Simulation summary

SnReS4 (Pmma) | r²SCAN (remark: doubtful: the cells may differ in a second way, such as a distortion that only some of them made, so their differences needn't come from the stated change) | N(E) within ~0.4 eV of EF 0.352 states/eV per atom
orthorhombic perovskite strontium molybdate(IV) (Imma, orthorhombic), (001)-plane biaxial strain: +1.6%, cell clamped out of plane | GGA-PBEsol | N(E) within ~0.4 eV of EF 0.384 states/eV per atom | E(ε) − E(0) 8.502 meV per atom | half-trace of the in-plane stress tensor (compression negative) 6.654 GPa
As4Al2NSb5 (Pm, monoclinic), keeping the In4Al2NSb5 lattice | v2-sregTM | N(E) within ~0.4 eV of EF 0.367 states/eV per atom
ordered Hf0.25Zr0.5Ti0.25Te2 (P2/m, monoclinic), P = 2 GPa | r2SCAN+D3(BJ) | N(E) within ~0.4 eV of EF 0.322 states/eV per atom
NiTi (P31m, trigonal) | r²SCAN | N(E) within ~0.4 eV of EF 0.923 states/eV per atom | spin polarization near the Fermi level 21.91 % | maximum atom-resolved spin moment 0.364 μB
Hf10Ga6N (P-31m), +1.5% shear strain between [11-20] and [1-100] | r²SCAN | N(E) within ~0.4 eV of EF 0.605 states/eV per atom | E(ε) − E(0) 0.911 meV per atom | shear stress 1.143 GPa
Fe5Sn2Si (Cmmm, orthorhombic) | GGA-PBEsol (remark: not the ground state; doubtful: the average over energy may be far from the value at the Fermi level itself, and can even change the other way) | N(E) within ~0.4 eV of EF 1.029 states/eV per atom
SnIr3O8 (Immm, orthorhombic) | HSE | N(E) within ~0.4 eV of EF 0.328 states/eV per atom